{"compound": "skutterudite Co2Ge3S3(31-42) surface", "space_group": "R-3, #148", "system": "no spin", "method": "r2SCAN", "surface energy [J/m2]": 1.21}